Computed values

crystal, symmetry, case, functional, result
Mg2RhZn3, R-3m, (21-31) facet, DFT-r2SCAN, γ_surf 1.3 J/m^2
NbB3, C2/c, dilute Hg solute, DFT-PBEsol, mercury heat of solution 4.00 eV; ΔH_sol(Hg) at saturation 4.00 eV; lattice volume change per dissolved mercury atom 4.9 Å^3